DFT results

Formula & Symmetry & Case & Theory & Remark & Near-E_F spin polarization [%] \\
\hline
orthorhombic Na1 O6 Ru2 Sr1 & Pmc21 & neutral strontium antisite on the sodium site, supercell of 40 atoms & r²SCAN & doubtful & -59.42 \\